Within WC, the Al2GaIn2P5 (010) surface (Cm) (4.0-Å-thick slab) (remark: doubtful: it includes the strain energy of another functional's geometry) is found to have a surface energy γ of 0.7 J/m^2.
Within PBE+D3(BJ), the AlIn4P2As3 (11-20) surface (R3m) (4.2-Å-thick slab) (remark: doubtful: it includes the strain energy of another functional's geometry) is found to have a surface energy γ of 0.6 J/m^2.
the TiZrGe2Si2 (100) surface (C2) (8.7-Å-thick slab) was studied in r2SCAN, where its surface energy γ equals 1.5 J/m^2.
the beta-tungsten diphosphide (010) surface (5.6-Å-thick slab) was studied in revPBE (remark: doubtful: it includes the strain energy of another functional's geometry), where its surface energy γ equals 1.2 J/m^2.
the LiGe (001) surface (I41/amd) (17.1-Å-thick slab) was studied in PET-OMat-S (machine-learned potential), where its surface energy γ equals 0.4 J/m^2.
Within MACE-MPA-0 (machine-learned potential), the MoNbZr2C4 (010) surface (C2/m) (6.4-Å-thick slab) is found to have a surface energy γ of 2.6 J/m^2.
Within MACE-MPA-0 (machine-learned potential), the NiCoZrSi2 (100) surface (I-4m2) (5.6-Å-thick slab) is found to have a surface energy γ of 2.1 J/m^2.
the ordered Ta0.5Nb0.5Ru (110) surface (P4/mmm) (4.3-Å-thick slab) was studied in PBE, where its surface energy γ equals 2.3 J/m^2.